We ran DFT-PBEsol on LaAu2Cu2 in I4/mmm and found that its lowest optical phonon frequency at Γ (imaginary shown as negative) is 47.33 cm^-1.
When CrRu3 in Pm-3m (uniaxial strain ∥ [001]: +1.6%) is calculated with DFT-PBEsol, the electronic DOS in a window of about ±0.2 eV centered on the Fermi energy is 1.068 states/eV per atom, the Fermi-surface average of vF is 4.367 10⁵ m/s, the strain-induced change in total energy is 3.309 meV atom⁻¹ and the uniaxial stress σ (positive in tension) is 4.759 GPa.
When TaMo7 in P4/mmm is calculated with MS-PBEl, the electronic DOS in a window of about ±0.2 eV centered on the Fermi energy is 0.500 states/eV per atom.
As measured, MgFe2O4 (spinel, Fd-3m) has a density of 4.52 g/cm³ (X-ray density). We ran DFT-HSE06 on inverse spinel MgFe2O4 in Imma and found that its a is 5.912 Å, its cell parameter along the b axis is 5.916 Å, its lattice parameter c is 8.350 Å, its calculated density is 4.548 g/cm3 and its avg. NN distance rNN is 1.929 Å.
When Ti4GaC2O in P-6m2 is calculated with DFT (LDA), the electronic DOS in a window of about ±0.2 eV centered on the Fermi energy is 0.378 states/eV per atom.
When NaBrF2 in R-3m (under an applied pressure of 10 GPa) is calculated with SCAN+rVV10, the average electron effective mass is 0.73 m_0.
We ran AM05 on Co7AuIn4 in P-6m2 and found that its theoretical band gap is 0.00 eV.
We ran SOGGA on ZrTaS2Te2 in P3m1 (uniaxial strain ∥ [1-100]: -2.4%) and found that its theoretical band gap is 0.00 eV.
When Al5As3Se3 in Pmm2 (under an applied pressure of 0.5 GPa) is calculated with DFT-PBEsol, the average volume per atom is 23.7 Å³ per atom.
When Sr4SeTe3 in Cmmm (uniaxial strain ∥ [100]: -1.2%) is calculated with DFT-r2SCAN, the average volume per atom is 35.8 Å³ per atom.
When La2NiAs in Pnma is calculated with HSE12, the theoretical band gap is 0.00 eV.
When Rh5Cu3 in Cmmm is calculated with WC, the electronic DOS in a window of about ±0.2 eV centered on the Fermi energy is 1.360 states/eV per atom.
When MgAg2GeSe4 in C2 is calculated with DFT-r2SCAN, the a is 8.517 Å, the cell parameter along the b axis is 11.37 Å, the lattice parameter c is 6.023 Å, the calculated density is 5.059 g/cm3 and the avg. NN distance rNN is 2.472 Å.
When Sc2CI2 in P-3m1 (-1.5% biaxial strain in the (0001) plane) is calculated with r²SCAN+D3(BJ), the average volume per atom is 22.6 Å³ per atom.
We ran optPBE-vdW on MnCo5Ga6 in Cmmm (remark: doubtful: it includes the strain energy of another functional's geometry) and found that its ΔEf is -0.18 eV per atom.
When RuNb3C2N2 in P3m1 is calculated with BEEF-vdW, the electronic DOS in a window of about ±0.2 eV centered on the Fermi energy is 0.470 states/eV per atom.
We ran PBEsol+DMFT on MoPt2 in Immm (biaxially strained by -2% in the (010) plane) and found that its maximum long-time d-shell magnetic moment in the paramagnetic phase is 0.078 μB, its largest instantaneous d-shell moment m_inst is 1.777 μB and its ratio of the quasiparticle effective mass to the band mass is 1.076.
When W2VSe4Te2 in P3m1 is calculated with DFT (LDA), the theoretical band gap is 0.00 eV.
We ran DFT-PBEsol on Co7Rh in I4/mmm (remark: doubtful: it relaxed to a cell whose proportions differ from the given one's by over 8%) and found that its ΔEf is 0.14 eV per atom.
We ran DFT-r2SCAN on In3BP2Sb2 in Pm and found that its ΔEf is 0.05 eV per atom.
We ran DFT-r2SCAN on Ag3BiO4 in Amm2 and found that its electronic DOS in a window of about ±0.4 eV centered on the Fermi energy is 0.503 states/eV per atom.
We ran TASK on C4H8N10O8 in P-1 (under an applied pressure of 6 GPa) (remark: doubtful) and found that its average electron effective mass is 4.09 m_0.
We ran DFT-HSE06 on Ba3Au2Zn2P4 in P-3m1 (under an applied pressure of 4 GPa) and found that its electronic DOS in a window of about ±0.4 eV centered on the Fermi energy is 0.096 states/eV per atom.
We ran DFT-r2SCAN on Zr2PdNi3Al2 in P3m1 and found that its ΔEf is -0.69 eV per atom.